Computed values

BiAlB2O6 [C2, monoclinic] / GGA-PBEsol / density 4.168 g/cm³ / mean distance to the nearest neighbour 1.481 Å / lattice constant a 7.321 Å / lattice constant b 5.729 Å / lattice constant c 6.981 Å / β of the conventional cell 105.8 °